DFT results

| crystal | functional | remark | static dielectric constant |
|---|---|---|---|
| melt-quenched amorphous Ta₀.₇₂Sr₀.₂₈O₂.₀₈ | r2SCAN | a learned potential made the glass | 18.308 |
| melt-quenched amorphous SiCaAlOxNy (Si:Ca:Al = 60:33:7, O:N = 92:8) | r2SCAN | a learned potential made the glass | 7.466 |
| melt-quenched amorphous Si₀.₆₉Zr₀.₁₅Y₀.₀₉B₀.₀₇O₁.₉₂ | r2SCAN | a learned potential made the glass | 6.428 |
| melt-quenched amorphous B₀.₅₈Si₀.₃Y₀.₁₂O₁.₆₅ | r2SCAN | a learned potential made the glass | 5.344 |
| melt-quenched amorphous Zn₀.₅Ge₀.₂₆Sn₀.₂₄O₁.₅ | r2SCAN | a learned potential made the glass | 11.731 |
| melt-quenched amorphous Sn₀.₃₈In₀.₃₆Hf₀.₂₆O₁.₈₂ | r2SCAN | a learned potential made the glass | 17.142 |
| melt-quenched amorphous Al₀.₄₂Si₀.₃₃Sr₀.₂₅O₁.₅₄ | r2SCAN | a learned potential made the glass | 8.154 |
| melt-quenched amorphous Si–C–H (60 at.% Si, 19 at.% C and 21 at.% H, density 2.053 g/cm³) | r2SCAN | a learned potential made the glass | 11.899 |